Simulation summary

According to r2SCAN+rVV10, LiInSiSe<sub>4</sub> (P222<sub>1</sub>, No. 17) has a formation energy of -0.71 eV per atom.

According to hybrid DFT (HSE06), Ca<sub>2</sub>SiI<sub>6</sub> (R-3, No. 148) has a calculated least direct gap of 3.70 eV.

According to at 1550 nm, r2SCAN carried to HSE06's gap by Miller's rule, Na<sub>2</sub>As<sub>2</sub>SeS<sub>3</sub> (P1, No. 1) (wavelength: 1550) has a largest phase-matched effective d at 1550 nm of 7.29 pm/V, a phase-matched d²/n³ at 1550 nm of 4.81 pm²/V², a powder's d at 1550 nm of 25.24 pm/V and a d for like polarisations at 1550 nm in the best direction of 58.41 pm/V.

According to DFT-PBEsol, AcZnPO (P4/nmm) (temperature: 300) has a lattice thermal conductivity in its best direction at 300 K by the Boltzmann equation in PBEsol of 10.22 W/(m K), a lattice thermal conductivity in PBEsol at 300 K in the worst direction of 3.10 W/(m K), a ratio of the lattice thermal conductivity in PBEsol at 300 K in the best direction to that in the worst of 3.3, a mean lattice thermal conductivity with one isotope of each element at 300 K by the Boltzmann equation in PBEsol of 7.96 W/(m K), a mean width of the phonons, as a share of their frequency, at 300 K by the Boltzmann equation in PBEsol of 1.8 % and a free path beyond which half of the heat is carried at 300 K by the Boltzmann equation in PBEsol of 30.2 nm.

At the hybrid DFT (HSE06) level, double perovskite Ba<sub>2</sub>YSbO<sub>6</sub> (Fm-3m, No. 225) shows a calculated band gap of 5.84 eV.

According to r2SCAN+rVV10, AgAuF<sub>4</sub> (P4/mbm, No. 127) has a magnetic moment of 0.00 μB per atom.

At the r2SCAN+rVV10, from the optical spectrum level, Hf<sub>2</sub>NCl<sub>2</sub> (P-3m1, No. 164) shows a plasma energy of the free electrons of 4.57 eV.

According to r2SCAN+rVV10, CaBe<sub>2</sub>Cl<sub>6</sub> (Cm, No. 8) has a formation energy of -1.94 eV per atom.

According to DFT (r2SCAN), RbNbWO<sub>6</sub> (Imma, No. 74) (remark: without LO-TO splitting) has a highest zone-center phonon of 957 cm⁻¹.

At the r2SCAN+rVV10, from the Fermi surface level, CaZnSi (P63/mmc) shows a mean plasma frequency of 1.55 eV.

According to DFT (r2SCAN), Ac<sub>2</sub>Zr<sub>3</sub>O<sub>9</sub> (P-3c1, No. 165) has an electronic permittivity of 4.38, a lowest optical vibration at Γ of -20 cm⁻¹ and a highest vibration at Γ, with the longitudinal shift of 837 cm⁻¹.

According to DFT (r2SCAN), NaPbSCl (P4/mmm, No. 123) has a formation energy of -1.29 eV per atom.

At the Boltzmann equation in r2SCAN level, LiNbO3-type ZnTiO<sub>3</sub> shows a mean lattice thermal conductivity in r2SCAN at 300 K of 5.3 W/(m K).

At the DFT (r2SCAN) level, Ca<sub>2</sub>Pt<sub>2</sub>Al (Immm, No. 71) shows a magnetic moment of 0.00 μB per atom.

At the DFT-PBEsol level, Pd<sub>2</sub>Cu<sub>2</sub>Zn<sub>3</sub>Sn<sub>2</sub> (R-3m, No. 166) shows a volume of 15.9 Å³ per atom.

According to HSE06, on the structure from r2SCAN+rVV10, of the electrons alone, at long wavelengths, BeP<sub>2</sub>O<sub>6</sub> (C222<sub>1</sub>, No. 20) has a refractive index in HSE06 of 1.472 and a birefringence in HSE06 of 0.016.